Calculations on Ba2Ni3As4 [Fmmm, #69] with r2SCAN meta-GGA yield a calculated bandgap of 0.0 eV.